crystal & system & functional & remark & average anion displacement during polarization switching, measured against the cations [angstrom] & mean effective charge of an anion over its switching displacement [e] \\
\hline
Si-doped polar orthorhombic (Pca2_1) HfO2 with Si on 6.25% of the cation sites and uncompensated vacancies on 3.12% of the O sites & stress-free, one quasi-random Hf30Si2O62 cell, uniform polarization reversal through the tetragonal structure & r²SCAN+rVV10 & the tetragonal structure is distorted & 0.508 & -1.91 \\
polar orthorhombic (Pca21) ZrO2 with Ba on 3.12% of the cation sites and compensating vacancies on 1.56% of the O sites & (111) film at -3% biaxial strain, one quasi-random Zr31BaO63 cell, uniform polarization reversal with oxygen crossing the cation planes, through Pbcm & r²SCAN+rVV10 & - & 0.611 & -2.03 \\
yttrium-doped Hf0.5Zr0.5O2 in the polar Pca2_1 phase, Y on 6.25% of cation sites with compensating V_O on 1.56% of O sites & (111) film at -1% biaxial strain, one quasi-random Hf15Zr15Y2O63 cell, uniform polarization reversal with oxygen crossing the cation planes, through Pbcm & r²SCAN+rVV10 & - & 0.692 & -2.02 \\
gadolinium-doped Hf0.5Zr0.5O2 in the polar Pca2_1 phase, Gd on 6.25% of cation sites with compensating V_O on 1.56% of O sites & (001) film at +1% biaxial strain, one quasi-random Hf15Zr15Gd2O63 cell, uniform polarization reversal with oxygen crossing the cation planes, through Pbcm & r²SCAN+rVV10 & - & 0.714 & -2.05 \\
gallium-doped Hf0.5Zr0.5O2 in the polar Pca2_1 phase, Ga on 6.25% of cation sites with compensating V_O on 1.56% of O sites & (111) film at -1% biaxial strain, one quasi-random Hf15Zr15Ga2O63 cell, uniform polarization reversal through the tetragonal structure & r²SCAN+rVV10 & the tetragonal structure is distorted & 0.485 & -1.96 \\
yttrium-doped ZrO2 in the polar Pca2_1 phase, Y on 6.25% of cation sites with compensating V_O on 1.56% of O sites & (001) film at +1% biaxial strain, one quasi-random Zr30Y2O63 cell, uniform polarization reversal with oxygen crossing the cation planes, through Pbcm & r²SCAN+rVV10 & - & 0.730 & -2.04 \\
calcium-doped HfO2 in the polar Pca2_1 phase, Ca on 3.12% of cation sites with compensating V_O on 1.56% of O sites & (111) film at 0% biaxial strain, one quasi-random Hf31CaO63 cell, uniform polarization reversal through the tetragonal structure & r²SCAN+rVV10 & - & 0.535 & -1.95 \\
Ga/Ta co-substituted Pca2₁ Hf0.5Zr0.5O2 (Ga on 3.12% of cation sites, Ta on 3.12% of cation sites) & stress-free, one quasi-random Hf15Zr15GaTaO64 cell, uniform polarization reversal through the tetragonal structure & r²SCAN+rVV10 & - & 0.551 & -1.96 \\
polar orthorhombic (Pca21) ZrO2 & (001) film at -3% biaxial strain, uniform polarization reversal through the tetragonal structure & r²SCAN+rVV10 & - & 0.630 & -2.08 \\
polar orthorhombic (Pca21) HfO2 & (111) film at +1% biaxial strain, uniform polarization reversal with oxygen crossing the cation planes, through Pbcm & r²SCAN+rVV10 & - & 0.710 & -2.05 \\
calcium-doped ZrO2 in the polar Pca2_1 phase, Ca on 3.12% of cation sites with compensating V_O on 1.56% of O sites & (111) film at +3% biaxial strain, one quasi-random Zr31CaO63 cell, uniform polarization reversal with the polar and spacer layers swapping roles & r²SCAN+rVV10 & - & 0.440 & -1.97 \\
wurtzite-structure GaN containing 12.5 at.% magnesium and 12.5 at.% hafnium relative to total cations & stress-free, one quasi-random Ga36Mg6Hf6N48 cell, uniform polarization reversal through the layered hexagonal structure & r²SCAN+rVV10 & - & 1.222 & -3.00 \\
polar orthorhombic (Pca21) HfO2 with La on 3.12% of the cation sites, Al on 3.12% of the cation sites and compensating vacancies on 1.56% of the O sites & stress-free, one quasi-random Hf30LaAlO63 cell, uniform polarization reversal through the tetragonal structure & r²SCAN+rVV10 & the tetragonal structure is distorted & 0.524 & -1.96 \\
ZrO2 (Pca2₁) doped with Ge at 6.25% of the cation sublattice & (001) film at -2% biaxial strain, one quasi-random Zr30Ge2O64 cell, uniform polarization reversal with the polar and spacer layers swapping roles & r²SCAN+rVV10 & - & 0.521 & -2.01 \\
Ta/N co-substituted polar orthorhombic Hf0.5Zr0.5O2, Ta at 6.25% of the cation sublattice and N at 3.12% of the anion sublattice & stress-free, one quasi-random Hf15Zr15Ta2O62N2 cell, uniform polarization reversal with the polar and spacer layers swapping roles & r²SCAN+rVV10 & - & 0.566 & -1.98 \\
polar orthorhombic (Pca21) HfO2 with Al on 6.25% of the cation sites, Sc on 6.25% of the cation sites and compensating vacancies on 3.12% of the O sites & stress-free, one quasi-random Hf28Al2Sc2O62 cell, uniform polarization reversal through the tetragonal structure & r²SCAN+rVV10 & the tetragonal structure is distorted & 0.445 & -1.96 \\
La-substituted wurtzite AlN (8.33% cation-site substitution) & (0001) film at -2% biaxial strain, one quasi-random Al44La4N48 cell, uniform polarization reversal through the layered hexagonal structure & r²SCAN+rVV10 & - & 1.264 & -2.92 \\
polar orthorhombic (Pca21) HfO2 with Zr on 50% of the cation sites, with the dopants filling adjacent cation planes in turn, normal to the polar phase's c axis & stress-free, Hf16Zr16O64 cell, uniform polarization reversal with oxygen crossing the cation planes, through Pbcm & r²SCAN+rVV10 & - & 0.692 & -2.03 \\
Pca2_1 ZrO2:(La,Ce) with 6.25% La and 3.12% Ce on the cation sublattice and 1.56% charge-compensating V_O on the O sublattice & stress-free, one quasi-random Zr29La2CeO63 cell, uniform polarization reversal through the tetragonal structure & r²SCAN+rVV10 & - & 0.497 & -1.97 \\
calcium-doped ZrO2 in the polar Pca2_1 phase, Ca on 9.38% of cation sites with compensating V_O on 4.69% of O sites & stress-free, one quasi-random Zr29Ca3O61 cell, uniform polarization reversal with oxygen crossing the cation planes, through Pbcm & r²SCAN+rVV10 & the polar phase is strongly distorted; includes an atom's hop to another site & 0.818 & -1.98 \\
Gd/Nb co-substituted Pca2₁ ZrO2 (Gd on 3.12% of cation sites, Nb on 3.12% of cation sites) & stress-free, one quasi-random Zr30GdNbO64 cell, uniform polarization reversal with oxygen crossing the cation planes, through Pbcm & r²SCAN+rVV10 & - & 0.697 & -2.02 \\
La-substituted wurtzite Al0.75Sc0.25N (16.7% cation-site substitution) & stress-free, one quasi-random Al28Sc12La8N48 cell, uniform polarization reversal through the layered hexagonal structure & r²SCAN+rVV10 & - & 1.117 & -2.97 \\
Pca2_1 ZrO2:(Al,Ga) with 3.12% Al and 3.12% Ga on the cation sublattice and 1.56% charge-compensating V_O on the O sublattice & stress-free, one quasi-random Zr30AlGaO63 cell, uniform polarization reversal with the polar and spacer layers swapping roles & r²SCAN+rVV10 & - & 0.437 & -1.98 \\
aluminum-doped HfO2 in the polar Pca2_1 phase, Al on 6.25% of cation sites with compensating V_O on 1.56% of O sites & (111) film at -2% biaxial strain, one quasi-random Hf30Al2O63 cell, uniform polarization reversal with the polar and spacer layers swapping roles & r²SCAN+rVV10 & the polar phase is strongly distorted & 0.404 & -1.95 \\